First-principles data

Within transition-state theory on HSE06-D3(BJ)//r²SCAN+rVV10, the reaction O-[C3H9Si]* + MoF6 → O-MoF5* + [C3H9Si]F at a full inhibitor layer of (dimethylamino)trimethylsilane (bound by SiMe3(NMe2) + H* → SiC3H9* + C2H7N; 2.8 per nm²) on amorphous SiO2 film surface with an areal OH density of 4.1/nm² (10 Pa gas pressure, 1.45 nm² cell) (remark: not checked against measurements; one patch of a glass that a learned potential made; the slab has a lower form; with estimated vibrations) is found to have a Arrhenius activation energy of the reaction from the adsorbed state (400 °C) of 2.06 eV, a log10 of the rate constant of the reaction from the adsorbed state in s⁻¹ (400 °C) of -3.1, a log10 of the reverse rate constant in s⁻¹ (400 °C) of -3.1 and a log10 of the reaction probability per collision (400 °C) of -16.7.